formula	space group	system	expt.	theory	result
AgAsHfO	P4/nmm	-	-	r2SCAN meta-GGA	total magnetic moment per atom 0.0 μB/atom
Rh2MnAl	Fm-3m	-	-	r2SCAN meta-GGA	incompressibility 198 GPa
Ac2NiO4	I4/mmm	-	-	r2SCAN+U	calculated E_g (direct) 2.61 eV
LiZnBeAlS4	Pc	(001) surface	-	r2SCAN meta-GGA	surface formation energy 0.6 J/m²
AgCa2Si2	C2/m	-	-	GGA-PBEsol	average volume per atom 21 Å3/atom
AgCuMgSiTe4	Pc	-	-	r2SCAN+rVV10	formation energy from the elements -0.3 eV/atom
MnRhSb	F-43m	-	-	r2SCAN meta-GGA	incompressibility 121 GPa
IrCu2Zn	C2/m	(10-1) surface	-	r2SCAN meta-GGA	workfunction 5.0 eV
ZrCuSiAs-type AsLaOZn (102) surface	-	-	-	r2SCAN+rVV10	surface formation energy 0.8 J/m²
Pd2SbSc (110) surface	Fm-3m	-	-	r2SCAN meta-GGA	workfunction 4.1 eV
Cl6MgZr	P-31c	-	-	HSE06 hybrid DFT	calculated E_g (direct) 4.99 eV
schmitterite (O5TeU)	-	-	density 6.916 g/cm³ (schmitterite, X-ray density from cell)	r2SCAN+D4	ρ 7.02 g/cm³; energy above the convex hull of competing phases -29 meV per atom